With r2SCAN+rVV10, we obtain for trigonal thallium tungstate (Tl₂WO₄) (P-3m1) a density-of-states mass of the electrons of 3.90 mₑ, an electron mass in the lightest direction of 0.99 mₑ, an electron mass in the heaviest direction of 1.63 mₑ, an electrons' distance to the next band at their edge of 0.47 eV, a density-of-states mass of the holes of 6.17 mₑ and a hole mass in the lightest direction of 1.39 mₑ.
Calculations on Ni4BeB4 (P-4m2) with r²SCAN (remark: the magnetic order is undecided) yield a net moment of 0.02 μB/atom.
Calculations on PbIn2Zr2S4 (P-3m1) with r2SCAN+rVV10 yield a density of 5.61 g/cm³, an energy above competing phases of 44 meV/atom, a cohesive energy of 4.79 eV/atom and a states at Fermi level of 0.49 per eV per atom.
Calculations on rhombohedral B₂CoO₆Rh (R-3) with DD-r2SCANH with spin-orbit coupling yield an excess of the least direct gap over the band gap by DD-r2SCANH of 0.02 eV.
Calculations on monoclinic BaGeI₄Pb (P2/m) with r2SCAN+rVV10 yield a volume of 46.6 Å³/atom.
With r2SCAN+rVV10, we obtain for monoclinic calcium diantimonide (CaSb₂) (P2₁/m) an energy of formation of -0.73 eV/atom.
Calculations on monoclinic Ge₂STe (Cm) with rev-vdW-DF2 yield an energy of formation of -0.18 eV/atom.
Calculations on tetragonal rubidium tetrafluorobromate (RbBrF₄) (I4/mcm) with r²SCAN yield an energy of formation of -1.74 eV/atom.